Calculated properties

Mg24B47C (space group R32) by r2SCAN => cell length a 10.61 angstrom, cell parameter along the c axis 21.05 angstrom
Ba2UNiO6 (space group Fm-3m) by HSE06 => bulk modulus K 123 GPa
In3AlN3P (space group P3m1), (11-20) surface, 8.9 Å film by PBEsol => surface energy per unit area 0.60 J/m2
Ag-Cu-Sn compound AgCuSn (space group I4/mmm), (100)-oriented surface, 8.2 Å thick film by r2SCAN (remark: doubtful: it includes the strain energy of another functional's geometry) => surface energy per unit area 0.83 J/m2
Ga₅As₂Sb₃ (space group Cm), neutral gallium monovacancy (site 3 of 5), pure-element reservoirs, 30-atom supercell by PET-OMat-S (machine-learned potential) => defect formation enthalpy ΔH_f 2.36 eV
rubidium sodium manganese fluoride Rb₂NaMnF₆, (100) film, with a thickness of about 12 Å by AM05 => computed band gap 0.48 eV
PH₄I (space group P4/nmm), sheet, layer number N = 1 by HSE06+D3 => electron affinity (EA) 1.93 eV
zinc cadmium oxide ZnCd₃O₈ (space group R3̄) by HSE06 => directionally averaged hole effective mass (harmonic mean) 1.127 m₀, mixing enthalpy with respect to Pa3̄ ZnO₂ and Pa3̄ CdO₂ 22.48 meV per atom
hafnium zirconium tantalum nitride HfZr₃Ta₂N₆ (space group Cm), chlorine-for-nitrogen substitution (next to 2 Hf, 2 Ta and 2 Zr), sublattice concentration 1/18 by r2SCAN => density of electronic states g(E) within roughly 0.4 eV on either side of the Fermi level 0.340 states/eV per atom
gallium aluminum phosphide Ga₃Al₂P₅ (space group Imm2), (100)-oriented surface, 7.7 Å thick film by mBEEF => VBM depth below vacuum 6.03 eV
lithium thorium bromide Li₂ThBr₆ (space group P3̄1m) by r2SCAN+rVV10+SOC => computed direct band gap 4.256 eV
cesium gold fluoride CsAu₂F₇ (space group C2/c), (001)-oriented surface, 12.6 Å thick film by r2SCAN => electron affinity (EA) 5.74 eV
Mg4Rh2Ag3 (space group P-3m1), (10-10) surface, 15.4 Å film by LDA (remark: doubtful: it includes the strain energy of another functional's geometry) => surface energy per unit area 1.79 J/m2
Ta-W-Mo compound TaW₅Mo₄ (space group P4/mmm) by HSE06 (remark: doubtful: it includes the strain energy of another functional's geometry) => formation enthalpy -0.05 eV atom⁻¹
CdCuSi₂P₄ (space group I4̄) by PBEsol => cell volume per atom 19.1 Å³ per atom
Ti (titanium) (space group P6/mmm), substitutional cobalt (11-fold site), sublattice concentration 1/36 by r2SCAN+rVV10 => ΔE_sub 0.29 eV
Ba2Sr2Au4As3P (space group C2) by HSE06 => formation enthalpy -0.89 eV atom⁻¹
Sr-Ca-Sn compound Sr₅CaSn₁₀ (space group Amm2) by HISS => computed band gap 0.00 eV
scandium tantalum niobium oxide Sc₂TaNbO₈ (space group Immm) by MS-PBEl => directionally averaged hole effective mass (harmonic mean) 2.142 m₀
WMo₃P₆SbAs (space group Cm) by PBEsol => v_L (polycrystal) 6.653 km/s, speed of sound (shear waves, polycrystal) 3.967 km/s, Debye temperature from elastic constants 524.8 K
Mg3Zn18S9P2Te10 (space group P1), middle pair by HSE06 (remark: doubtful: it includes the strain energy of another functional's geometry) => pairwise interaction energy ΔE_int (positive = repulsive) -0.072 eV
Ti₃Ir₃SiGe₂ (space group P6̄2m) by PBEsol => formation enthalpy -0.85 eV atom⁻¹
magnesium hafnium oxide Mg₂HfO₄ (space group Fd3̄m), nitrogen-for-oxygen substitution, 3.12% N-doped by RS-DDH (remark: doubtful: the cells may be in different spin or electronic states, so their differences needn't come from the stated change) => computed widest DOS gap near the Fermi level E_F 3.255 eV, computed HOMO-LUMO energy gap ΔE_HL 3.255 eV
InAl5As6 (space group R3), neutral As vacancy (site 4 of 4), 24-atom cell, from the pure elements by HSE06 (remark: doubtful: it includes the strain energy of another functional's geometry) => defect formation enthalpy ΔH_f 4.07 eV
Ti-Co compound TiCo₈ (space group I4/mmm), neutral cobalt monovacancy (next to 11 Co and 1 Ti), Ti-rich case, periodic cell with 27 atoms by PBEsol (remark: doubtful) => defect formation enthalpy ΔH_f 1.94 eV
Ba-Ag-Sn-Bi compound Ba₂Ag₄Sn₃Bi (space group P4̄m2), neutral barium on the silver site (site 2 of 3), pure-element reservoirs, 30-atom supercell by PBEsol (remark: doubtful) => defect formation enthalpy ΔH_f 1.02 eV
La₂PTe (space group R3̄m), neutral tellurium monovacancy, pure-element reservoirs, 28-atom supercell by HSE06 (remark: doubtful: it includes the strain energy of another functional's geometry) => defect formation enthalpy ΔH_f 4.25 eV
Co-Ni-Ga compound Co₅NiGa₆ (space group Cmmm), (010)-oriented surface, 6.0 Å thick film by SOGGA => electron work function 4.88 eV
Pd-Ga-Al compound Pd₆Ga₈Al (space group R3̄) by r2SCAN => computed band gap 0.00 eV
Ru-Ir compound RuIr (space group Pmma), (001)-oriented surface, 18.8 Å thick film by r2SCAN+rVV10 (remark: doubtful) => density of electronic states g(E) within roughly 0.2 eV on either side of the Fermi level 1.041 states/eV per atom
Na4LiI5 (space group R-3m), neutral I vacancy (site 3 of 3), 30-atom cell by PBEsol (remark: doubtful: the moment doesn't fit the electron count, so bands are partly filled on this k-mesh) => total spin moment m_s of the cell 0.876 μB, max. atomic spin moment m_s 0.039 μB
K₂UO₄ (potassium monouranate) (space group I4/mmm), vanadium-for-uranium substitution, 20% V-doped by PBEsol => total spin moment m_s of the cell 1 μB, max. atomic spin moment m_s 0.097 μB